Simulation summary

| Compound | Case | Method | Remark | Result |
|---|---|---|---|---|
| Si2H6 adsorbed on Ge(100)-(2×1), with one OH and one H on each dimer, and every OH on the same side of the row | coverage 0.78 per nm², intact | ωB97M-V//r2SCAN+rVV10 | not checked against measurements; at best metastable, as a reacted form is lower in r2SCAN+rVV10 | adsorption energy, defined as E(adsorbate/surface) − E(surface) − E(free adsorbate) -0.57 eV |
| XeF2 adsorbed on bare bixbyite In2O3(111) | coverage 0.56 per nm², intact | RPBE-D3//r2SCAN+rVV10 | not checked against measurements; at best metastable, as a reacted form is lower in r2SCAN+rVV10 | adsorption energy, defined as E(adsorbate/surface) − E(surface) − E(free adsorbate) -0.66 eV |
| adsorbed CO on IrAl(110) (mixed Al/Ir termination, I precoverage 4.9 nm⁻²) | 1.02 nm² cell | optB88-vdW//rev-vdW-DF2 | the same calculation in rev-vdW-DF2 missed its lab check on clean surfaces | energy of adsorption (negative = exothermic) -1.88 eV; coverage-induced change in adsorption energy from the clean surface (positive if weaker) 0.23 eV |
| Ir(CH2CHCH2)(CO)3* on O-precovered Ir(211), 7.7 O nm⁻² | 1.82 nm² cell | RPBE//rev-vdW-DF2 | the same calculation in rev-vdW-DF2 missed its lab check on clean surfaces; an adsorbed state may be short-lived; it may split as it lands | energy of adsorption (negative = exothermic) 0.53 eV; coverage-induced change in adsorption energy from the clean surface (positive if weaker) 2.25 eV |